Calculations on Li2YBiTe4 (space group P2/m) with DFT (r2SCAN) yield a softest optical mode frequency at q = 0 (negative if unstable) of 34.21 1/cm, a one-third of the trace of the high-frequency dielectric tensor of 10.04 and a static refractive index n(0) averaged over directions of 3.169.
Calculations on orthorhombic GaMgNi (space group #38) with PET-OMat-S (machine-learned potential) yield a softest optical mode frequency at q = 0 (negative if unstable) of 75.21 1/cm.
Calculations on rhombohedral As2GeTe4 (space group #166) with DFT (LDA) yield a softest optical mode frequency at q = 0 (negative if unstable) of -32.12 1/cm.
Calculations on tetragonal AgBHg2Se4 (space group #82) with PET-OMat-S (machine-learned potential) yield a softest optical mode frequency at q = 0 (negative if unstable) of 19.38 1/cm.
With rVV10, we obtain for trigonal HfS8Ti2V (space group #156) (at the lattice parameters of HfZrTi2S8) a softest optical mode frequency at q = 0 (negative if unstable) of -171.0 1/cm.
With N12, we obtain for In5AlAs6 (space group P3m1) (-2.25% uniaxial strain along [1-100]) a softest optical mode frequency at q = 0 (negative if unstable) of 28.58 1/cm.
Calculations on orthorhombic AlCo5Ta2 (space group #21) (+1.2% uniaxial deformation along [100]) with DFT (r2SCAN) yield a softest optical mode frequency at q = 0 (negative if unstable) of 95.40 1/cm.
Calculations on orthorhombic K3ORb3Te2 (space group #42) with r2SCAN+D3(BJ)-ATM yield a softest optical mode frequency at q = 0 (negative if unstable) of 36.09 1/cm, a one-third of the trace of the high-frequency dielectric tensor of 3.857 and a static refractive index n(0) averaged over directions of 1.964.